formula	space group	system	theory	result
Zr4IrCu	P4/mmm	-	r²SCAN	density of states within about 0.4 eV of the Fermi level 0.703 states/eV per atom
HfZrCN	P-6m2	2/2 superlattice	PET-OMat-S (machine-learned potential)	energy of formation -1.37 eV/atom
LaYIr2As2	Pmm2	2/2 superlattice	r²SCAN	mean distance from Y to its 12 nearest neighbours 3.173 Å
Sc2SeSF2	P2_1/m	2/2 superlattice	HSE06	mean distance from S to its 13 nearest neighbours 2.925 Å; mean distance from Se to its 13 nearest neighbours 2.969 Å